## amorphous InGaZnO4 of low density (4.75 g/cm³), Ga atom (bonded to 4 O; 2.32 Å from the defect) at interstitial H (charge -1; as a hydroxyl; nearest metals Zn at 2.3 Å, Ga at 2.3 Å, In at 2.6 Å, In at 2.8 Å and In at 2.8 Å)
LAK on r2SCAN geometries results
remark: such values missed their lab check; a learned potential made the glass; it may ionize in a larger cell; metals trap two of the electrons, and in HSE06 such forms are almost never as stable as charge +1; includes a lasting rearrangement of the glass
C_Q(⁷¹Ga): 12.6 MHz